Simulation summary

formula  space group  case  theory  result
Pt3AlO2  R-3m  (01-15) surface  DFT (r2SCAN)  specific surface energy 1.46 J m⁻²
monoclinic Y4CoSi2  Pm  -  DFT (r2SCAN)  net magnetization 0.00 μB/atom
hexagonal ThN  P6_3/mmc  -  DFT (r2SCAN)  elastic shear modulus 41 GPa; E-modulus 113 GPa
GeTa4W4S16  C2/m  no spin  r²SCAN+rVV10  D_calc 7.20 g/cm3; cohesive energy (E_coh) 5.81 eV per atom; DOS at the Fermi level 0.316 per eV per atom
Sr2Lu2O5  Cmc21  -  DFT (r2SCAN)  net magnetization 0.00 μB/atom
SrAlO2F  P-421m  -  DFT (r2SCAN)  D_calc 3.68 g/cm3; decomposition energy (negative if stable) 140 meV/atom; cohesive energy (E_coh) 5.86 eV per atom
monoclinic Al2NbVTe6  C2/c  -  r²SCAN+rVV10  maximum local moment m_max 2.50 Bohr magnetons; volume magnetization μ0M 0.04 T; absolute spin polarisation at the Fermi level 14 %; energy of the lowest non-ferromagnetic order relative to the ferromagnetic state -32 meV per magnetic atom
monoclinic GaCl2F  C2/m  -  r²SCAN+rVV10  calculated direct gap Eg^dir 3.71 eV